First-principles data

Q: What does ωB97M-V//ωB97X-D3(BJ) give for gaseous CHClI2 (name: chlorodiiodomethane)?
A: The I 5p weight in the hole orbital created by vertical ionization is 98 % and the r_rms (ionized orbital, vertical ionization) is 2.3 Å.

Q: What does RPBE//rev-vdW-DF2 give for CHOH* dissociation into CH* and OH* on the Al-terminated θ-CuAl2(001) surface (remark: not checked against measurements)?
A: The reaction energy for separately adsorbed reactants and products is -1.67 eV.